Relaxed structures from a DFT study of As on Si's site at the C core of the Lomer edge dislocation in SiC (F-43m)

They can include metastable forms and reference structures, such as a clean host or a free molecule. Learned potentials proposed many of the starting structures, and made any amorphous part.

The defect in the dipole's cell (AsC280Si279, charge -1), relaxed in r2SCAN:
560
Lattice="15.3561 -15.482 -1.5404 15.3562 15.482 1.5401 0 0 12.3218" pbc="T T T"
Si 15.326 -13.819 0.001
C 16.972 -12.724 0.001
C 13.925 -12.648 0.001
Si 15.754 -9.395 0.001
Si 18.833 -9.443 0.001
Si 12.744 -9.312 0
Si 9.729 -9.202 0
C 20.433 -8.356 0.001
C 14.28 -8.264 0
C 17.317 -8.306 0.001
C 8.187 -8.196 0
C 11.271 -8.209 0
Si 6.648 -5.159 0
Si 9.728 -5.158 0
Si 12.74 -5.068 0
Si 15.738 -4.988 0.001
Si 18.825 -4.953 0.001
Si 21.964 -4.891 0.001
Si 25.116 -4.89 0
C 8.188 -4.177 0
C 5.177 -4.058 0.001
C 11.199 -4.059 0
C 14.168 -3.907 0
C 17.22 -3.861 0.001
C 20.342 -3.794 0.001
C 26.745 -3.792 -0.001
C 23.542 -3.697 0
Si 7.04 -1.037 0
Si 9.341 -1.037 0
Si 4.179 -0.675 0.001
Si 12.204 -0.675 -0.001
Si 1.127 -0.583 0
Si 15.254 -0.584 0
Si 18.354 -0.522 0
Si 28.735 -0.521 -0.001
Si 21.539 -0.383 0
Si 25.549 -0.4 -0.007
C 15.067 -14.903 1.541
Si 14.085 -11.562 1.545
Si 17.13 -11.631 1.542
C 18.761 -10.562 1.542
C 15.668 -10.489 1.542
C 12.685 -10.371 1.541
Si 8.187 -7.18 1.541
Si 11.275 -7.183 1.541
Si 14.292 -7.192 1.541
Si 17.33 -7.191 1.542
Si 20.437 -7.203 1.541
Si 23.542 -7.208 1.54
C 6.639 -6.176 1.54
C 9.735 -6.177 1.54
C 12.78 -6.119 1.54
C 15.791 -6.083 1.541
C 18.87 -6.078 1.542
C 21.988 -6.04 1.541
Si 8.19 -3.172 1.54
Si 5.251 -3.014 1.541
Si 11.129 -3.014 1.54
Si 14.046 -2.819 1.541
Si 17.099 -2.757 1.541
Si 20.251 -2.669 1.542
Si 26.835 -2.673 1.54
Si 23.532 -2.544 1.541
C 6.773 -2.048 1.54
C 9.606 -2.049 1.54
C 3.929 -1.757 1.541
C 12.45 -1.759 1.54
C 15.471 -1.671 1.54
C 18.566 -1.614 1.541
C 28.526 -1.611 1.54
C 21.775 -1.484 1.541
C 25.315 -1.481 1.54
Si 6.24 1.437 1.541
Si 10.145 1.435 1.539
Si 3.054 1.599 1.541
Si 13.328 1.598 1.539
Si 16.411 1.662 1.54
Si 27.69 1.747 1.54
Si 19.422 1.755 1.54
Si 22.222 2.069 1.541
As 24.858 2.071 1.54
C 8.185 2.408 1.54
C 4.781 2.654 1.542
C 11.597 2.656 1.538
C 14.762 2.759 1.538
C 17.812 2.831 1.539
C 20.694 3.048 1.541
C 26.438 3.073 1.54
C 23.52 3.322 1.541
Si 6.624 5.942 1.541
Si 9.751 5.941 1.54
Si 12.898 6.037 1.539
Si 15.977 6.084 1.539
Si 18.986 6.163 1.54
Si 21.997 6.279 1.541
C 8.187 7.108 1.54
C 11.297 7.128 1.539
C 14.414 7.178 1.539
C 17.451 7.218 1.54
C 20.458 7.274 1.54
Si 18.994 10.412 1.54
Si 12.906 10.528 1.54
Si 15.995 10.493 1.54
C 14.514 11.623 1.54
C 17.565 11.577 1.54
Si 15.32 -13.819 3.082
C 13.918 -12.651 3.081
C 16.97 -12.725 3.082
Si 15.754 -9.395 3.083
Si 18.833 -9.443 3.082
Si 12.744 -9.313 3.085
Si 9.728 -9.202 3.085
C 20.433 -8.356 3.081
C 14.28 -8.264 3.081
C 17.317 -8.306 3.082
C 8.186 -8.196 3.08
C 11.271 -8.208 3.08
Si 6.648 -5.159 3.081
Si 9.728 -5.159 3.081
Si 12.74 -5.069 3.081
Si 15.738 -4.988 3.081
Si 18.825 -4.953 3.082
Si 21.964 -4.891 3.082
Si 25.116 -4.89 3.08
C 8.188 -4.177 3.08
C 5.178 -4.058 3.081
C 11.199 -4.059 3.08
C 14.168 -3.907 3.081
C 17.22 -3.861 3.081
C 20.342 -3.794 3.082
C 26.745 -3.792 3.08
C 23.542 -3.697 3.081
Si 7.041 -1.037 3.081
Si 9.341 -1.037 3.08
Si 4.179 -0.675 3.081
Si 12.204 -0.675 3.08
Si 1.127 -0.583 3.081
Si 15.254 -0.584 3.08
Si 18.354 -0.522 3.081
Si 28.735 -0.521 3.082
Si 21.539 -0.383 3.083
Si 25.55 -0.399 3.088
C 5.897 0.377 3.081
C 10.482 0.376 3.079
C 2.799 0.516 3.082
C 13.58 0.516 3.079
C 16.667 0.577 3.08
C 19.761 0.674 3.08
C 27.326 0.678 3.08
C 24.338 1.034 3.121
C 22.72 1.066 3.086
Si 8.188 3.579 3.08
Si 4.911 3.762 3.082
Si 11.467 3.763 3.079
Si 14.604 3.85 3.079
Si 17.649 3.916 3.08
Si 20.598 4.098 3.084
Si 26.491 4.121 3.107
Si 23.537 4.298 3.101
C 6.596 4.781 3.081
C 9.777 4.78 3.079
C 12.969 4.922 3.079
C 16.064 4.994 3.079
C 19.049 5.108 3.08
C 22.009 5.266 3.078
C 25.073 5.266 3.08
Si 11.293 8.278 3.08
Si 14.402 8.289 3.079
Si 17.439 8.287 3.08
Si 20.455 8.297 3.081
C 9.741 9.444 3.08
C 12.861 9.407 3.08
C 15.941 9.401 3.08
C 18.951 9.365 3.081
Si 14.635 12.723 3.08
Si 17.69 12.662 3.081
C 16.265 13.813 3.081
C 15.068 -14.904 4.622
Si 14.079 -11.563 4.623
Si 17.128 -11.631 4.622
C 18.761 -10.562 4.622
C 15.666 -10.489 4.622
C 12.679 -10.375 4.621
Si 8.186 -7.181 4.621
Si 11.275 -7.183 4.621
Si 14.292 -7.192 4.622
Si 17.33 -7.191 4.622
Si 20.437 -7.203 4.622
Si 23.542 -7.208 4.621
C 6.639 -6.177 4.621
C 9.734 -6.177 4.62
C 12.779 -6.119 4.621
C 15.791 -6.083 4.622
C 18.87 -6.077 4.622
C 21.988 -6.04 4.622
Si 8.19 -3.173 4.621
Si 5.251 -3.014 4.621
Si 11.129 -3.014 4.62
Si 14.046 -2.819 4.621
Si 17.099 -2.756 4.622
Si 20.252 -2.668 4.623
Si 26.833 -2.672 4.622
Si 23.534 -2.542 4.622
C 6.773 -2.049 4.621
C 9.606 -2.049 4.62
C 3.929 -1.758 4.621
C 12.45 -1.759 4.62
C 15.471 -1.671 4.621
C 18.566 -1.614 4.621
C 28.526 -1.61 4.621
C 21.775 -1.483 4.622
C 25.314 -1.483 4.624
Si 6.239 1.437 4.621
Si 10.145 1.435 4.62
Si 3.052 1.599 4.622
Si 13.328 1.598 4.619
Si 16.412 1.662 4.62
Si 19.427 1.757 4.622
Si 27.657 1.758 4.625
Si 22.242 2.084 4.631
C 8.185 2.408 4.62
C 4.781 2.654 4.622
C 11.596 2.656 4.619
C 14.762 2.759 4.619
C 17.812 2.831 4.62
C 20.696 3.048 4.622
C 26.387 3.046 4.622
C 23.54 3.318 4.624
Si 6.624 5.942 4.621
Si 9.751 5.941 4.62
Si 12.898 6.037 4.619
Si 15.977 6.084 4.62
Si 18.986 6.162 4.621
Si 21.997 6.277 4.623
C 8.187 7.108 4.621
C 11.297 7.128 4.62
C 14.414 7.178 4.619
C 17.451 7.219 4.62
C 20.458 7.274 4.62
Si 18.994 10.412 4.621
Si 12.906 10.528 4.62
Si 15.996 10.493 4.62
C 14.514 11.623 4.621
C 17.565 11.577 4.621
Si 24.832 2.091 4.653
Si 15.318 -13.819 6.161
C 13.917 -12.651 6.162
C 16.97 -12.725 6.162
Si 15.753 -9.396 6.162
Si 18.833 -9.443 6.162
Si 12.741 -9.316 6.161
Si 9.728 -9.204 6.161
C 20.433 -8.356 6.162
C 14.279 -8.265 6.161
C 17.316 -8.306 6.162
C 8.186 -8.196 6.161
C 11.271 -8.208 6.161
Si 6.648 -5.16 6.161
Si 9.728 -5.159 6.161
Si 12.74 -5.069 6.161
Si 15.738 -4.987 6.162
Si 18.825 -4.952 6.162
Si 21.965 -4.89 6.162
Si 25.116 -4.889 6.161
C 8.188 -4.178 6.161
C 5.177 -4.058 6.161
C 11.199 -4.059 6.161
C 14.168 -3.907 6.161
C 17.22 -3.861 6.162
C 20.342 -3.794 6.162
C 26.745 -3.792 6.161
C 23.542 -3.697 6.162
Si 7.04 -1.037 6.161
Si 9.341 -1.037 6.161
Si 4.179 -0.675 6.162
Si 12.203 -0.675 6.16
Si 1.126 -0.583 6.162
Si 15.254 -0.584 6.161
Si 18.354 -0.521 6.162
Si 28.734 -0.519 6.162
Si 21.543 -0.376 6.163
Si 25.537 -0.376 6.165
C 5.897 0.377 6.162
C 10.481 0.376 6.16
C 2.799 0.516 6.162
C 13.58 0.516 6.159
C 16.666 0.577 6.16
C 19.759 0.674 6.161
C 27.328 0.675 6.162
C 22.72 1.065 6.163
C 24.358 1.06 6.165
Si 8.188 3.579 6.161
Si 4.911 3.762 6.162
Si 11.467 3.763 6.159
Si 14.604 3.85 6.159
Si 17.649 3.916 6.16
Si 20.6 4.099 6.164
Si 26.481 4.103 6.167
Si 23.539 4.29 6.166
C 6.596 4.781 6.162
C 9.777 4.78 6.16
C 12.969 4.922 6.159
C 16.063 4.994 6.159
C 19.049 5.108 6.161
C 22.009 5.268 6.161
C 25.072 5.268 6.161
Si 11.293 8.278 6.16
Si 14.401 8.289 6.16
Si 17.439 8.287 6.161
Si 20.455 8.296 6.161
C 9.741 9.444 6.161
C 12.861 9.407 6.16
C 15.941 9.401 6.16
C 18.951 9.365 6.161
Si 14.635 12.724 6.161
Si 17.69 12.662 6.161
C 16.265 13.813 6.161
C 15.067 -14.904 7.702
Si 14.079 -11.563 7.701
Si 17.128 -11.631 7.702
C 18.761 -10.562 7.703
C 15.666 -10.489 7.702
C 12.678 -10.375 7.701
Si 8.186 -7.181 7.701
Si 11.275 -7.183 7.701
Si 14.292 -7.192 7.701
Si 17.33 -7.191 7.702
Si 20.437 -7.203 7.702
Si 23.542 -7.208 7.701
C 6.639 -6.177 7.702
C 9.734 -6.177 7.702
C 12.779 -6.119 7.701
C 15.791 -6.083 7.702
C 18.87 -6.077 7.702
C 21.988 -6.04 7.702
Si 8.19 -3.173 7.701
Si 5.251 -3.014 7.701
Si 11.129 -3.014 7.701
Si 14.046 -2.819 7.701
Si 17.099 -2.756 7.702
Si 20.253 -2.667 7.703
Si 26.831 -2.669 7.701
Si 23.536 -2.539 7.702
C 6.773 -2.048 7.701
C 9.606 -2.049 7.701
C 3.929 -1.758 7.702
C 12.45 -1.759 7.701
C 15.471 -1.671 7.701
C 18.566 -1.614 7.702
C 28.526 -1.611 7.701
C 21.775 -1.483 7.702
C 25.314 -1.482 7.701
Si 6.239 1.437 7.702
Si 10.145 1.435 7.7
Si 3.052 1.599 7.702
Si 13.328 1.598 7.7
Si 16.412 1.662 7.701
Si 19.428 1.758 7.701
Si 27.654 1.758 7.702
Si 22.246 2.082 7.702
Si 24.83 2.083 7.701
C 8.185 2.408 7.701
C 4.781 2.654 7.702
C 11.596 2.656 7.699
C 14.762 2.759 7.699
C 17.812 2.831 7.7
C 20.697 3.047 7.702
C 26.385 3.046 7.701
C 23.541 3.318 7.702
Si 6.624 5.942 7.702
Si 9.751 5.941 7.7
Si 12.898 6.037 7.7
Si 15.977 6.084 7.7
Si 18.986 6.163 7.701
Si 21.997 6.277 7.702
C 8.187 7.108 7.701
C 11.297 7.128 7.7
C 14.414 7.179 7.7
C 17.451 7.219 7.701
C 20.457 7.275 7.701
Si 18.994 10.411 7.701
Si 12.906 10.529 7.701
Si 15.995 10.493 7.701
C 14.513 11.623 7.701
C 17.565 11.577 7.701
Si 15.319 -13.819 9.241
C 13.918 -12.651 9.242
C 16.97 -12.725 9.242
Si 15.754 -9.395 9.241
Si 18.833 -9.443 9.242
Si 12.744 -9.313 9.237
Si 9.728 -9.202 9.237
C 20.433 -8.356 9.242
C 14.28 -8.264 9.241
C 17.317 -8.306 9.242
C 8.186 -8.196 9.243
C 11.271 -8.208 9.242
Si 6.648 -5.159 9.242
Si 9.728 -5.159 9.241
Si 12.74 -5.069 9.241
Si 15.738 -4.988 9.242
Si 18.825 -4.952 9.243
Si 21.965 -4.89 9.242
Si 25.116 -4.889 9.241
C 8.188 -4.177 9.242
C 5.177 -4.058 9.242
C 11.199 -4.059 9.241
C 14.168 -3.907 9.242
C 17.22 -3.861 9.242
C 20.342 -3.794 9.242
C 26.745 -3.792 9.24
C 23.542 -3.697 9.241
Si 7.041 -1.037 9.241
Si 9.341 -1.037 9.241
Si 4.179 -0.675 9.242
Si 12.203 -0.675 9.241
Si 1.126 -0.583 9.242
Si 15.254 -0.584 9.241
Si 18.354 -0.521 9.242
Si 28.734 -0.519 9.241
Si 21.543 -0.376 9.241
Si 25.537 -0.376 9.238
C 5.897 0.377 9.242
C 10.481 0.376 9.24
C 2.799 0.516 9.243
C 13.58 0.516 9.24
C 16.666 0.577 9.241
C 19.759 0.674 9.241
C 27.328 0.676 9.242
C 22.72 1.065 9.241
C 24.358 1.06 9.238
Si 8.188 3.579 9.241
Si 4.911 3.762 9.243
Si 11.467 3.763 9.24
Si 14.603 3.851 9.24
Si 17.649 3.916 9.24
Si 20.6 4.099 9.24
Si 26.481 4.103 9.236
Si 23.538 4.29 9.237
C 6.596 4.781 9.242
C 9.777 4.78 9.24
C 12.969 4.922 9.239
C 16.063 4.994 9.24
C 19.049 5.108 9.241
C 22.009 5.268 9.242
C 25.072 5.268 9.241
Si 11.292 8.278 9.24
Si 14.401 8.289 9.24
Si 17.439 8.287 9.241
Si 20.455 8.296 9.242
C 9.741 9.444 9.241
C 12.861 9.407 9.241
C 15.941 9.401 9.241
C 18.951 9.365 9.242
Si 14.634 12.724 9.241
Si 17.69 12.662 9.242
C 16.265 13.813 9.242
Si 24.832 2.091 10.75
C 15.067 -14.904 10.783
Si 14.085 -11.562 10.779
Si 17.13 -11.631 10.782
C 18.761 -10.562 10.783
C 15.668 -10.489 10.782
C 12.685 -10.371 10.781
Si 8.187 -7.18 10.782
Si 11.275 -7.183 10.781
Si 14.292 -7.192 10.782
Si 17.33 -7.191 10.783
Si 20.437 -7.203 10.783
Si 23.542 -7.208 10.782
C 6.639 -6.176 10.782
C 9.735 -6.177 10.782
C 12.78 -6.119 10.782
C 15.791 -6.083 10.782
C 18.87 -6.077 10.783
C 21.988 -6.04 10.782
Si 8.19 -3.172 10.782
Si 5.251 -3.014 10.782
Si 11.129 -3.014 10.781
Si 14.046 -2.819 10.782
Si 17.099 -2.756 10.782
Si 20.252 -2.668 10.783
Si 26.833 -2.672 10.779
Si 23.533 -2.542 10.781
C 6.773 -2.048 10.782
C 9.606 -2.049 10.781
C 3.929 -1.757 10.782
C 12.45 -1.759 10.781
C 15.471 -1.671 10.781
C 18.566 -1.614 10.782
C 28.525 -1.61 10.781
C 21.775 -1.483 10.782
C 25.314 -1.483 10.778
Si 6.239 1.437 10.782
Si 10.145 1.435 10.781
Si 3.052 1.599 10.782
Si 13.328 1.598 10.78
Si 16.412 1.662 10.781
Si 19.427 1.757 10.78
Si 27.657 1.758 10.778
Si 22.242 2.085 10.773
C 8.185 2.408 10.781
C 4.781 2.654 10.783
C 11.596 2.656 10.779
C 14.762 2.759 10.78
C 17.812 2.831 10.78
C 20.696 3.048 10.781
C 26.386 3.046 10.78
C 23.54 3.318 10.779
Si 6.624 5.942 10.782
Si 9.751 5.941 10.781
Si 12.898 6.037 10.78
Si 15.977 6.084 10.78
Si 18.986 6.162 10.781
Si 21.997 6.277 10.78
C 8.187 7.108 10.782
C 11.297 7.128 10.781
C 14.414 7.178 10.78
C 17.451 7.219 10.782
C 20.458 7.274 10.783
Si 18.994 10.412 10.782
Si 12.906 10.529 10.781
Si 15.995 10.493 10.781
C 14.513 11.623 10.782
C 17.565 11.577 10.782
C 5.897 0.377 12.323
C 10.482 0.376 12.321
C 2.799 0.516 12.323
C 13.58 0.516 12.32
C 16.667 0.577 12.321
C 19.76 0.674 12.321
C 27.326 0.678 12.324
C 24.338 1.033 12.282
C 22.72 1.066 12.318
Si 8.188 3.579 12.322
Si 4.911 3.762 12.323
Si 11.467 3.763 12.32
Si 14.604 3.85 12.32
Si 17.649 3.916 12.32
Si 20.598 4.098 12.319
Si 26.491 4.121 12.295
Si 23.537 4.298 12.302
C 6.596 4.781 12.323
C 9.777 4.78 12.321
C 12.969 4.922 12.32
C 16.064 4.994 12.32
C 19.049 5.108 12.322
C 22.009 5.266 12.325
C 25.073 5.266 12.323
Si 11.293 8.278 12.321
Si 14.401 8.289 12.321
Si 17.439 8.287 12.322
Si 20.455 8.297 12.322
C 9.741 9.444 12.322
C 12.861 9.407 12.321
C 15.941 9.401 12.321
C 18.951 9.365 12.322
Si 14.634 12.724 12.321
Si 17.69 12.662 12.322
C 16.265 13.813 12.322
